r2SCAN+rVV10 shifted to the HSE06 gap gives Rb2Ag2SiS4 in C2/c a lowest photon energy with direct absorption coefficient α_dir ≥ 1 μm⁻¹ of 3.86 eV, a calculated absorption onset energy minus bandgap of 0.33 eV, a lowest photon energy with direct absorption coefficient α_dir ≥ 10 μm⁻¹ of 4.41 eV, an optical absorption coefficient for vertical transitions at a wavelength of 589 nm of 0.00 per μm and an ideal PCE at 0.5 μm absorber thickness (direct transitions only) of 0.3 %. r2SCAN+rVV10 gives C15H11FN2O3S in P-1, no. 2 a number of 2p electrons per nitrogen atom in filled states of 3.9, a centroid of the occupied N 2p PDOS (E_VBM = 0) of -4.54 eV, a number of 3p electrons per sulfur atom in filled states of 1.4, a centroid of the occupied S 3p PDOS (E_VBM = 0) of -7.91 eV, a number of 2p electrons per fluorine atom in filled states of 5.2 and a centroid of the occupied F 2p PDOS (E_VBM = 0) of -6.42 eV. r2SCAN meta-GGA predicts that Sc3IrZn3Ge2 in P-62m has a cell volume per atom of 17.2 Å³ per atom. r2SCAN meta-GGA gives Zn3NiSc4 in P4/mmm, no. 123 an average Bader charge of Sc of 1.46 e, an average Bader charge of Ni of -1.67 e and an average Bader charge of Zn of -1.39 e.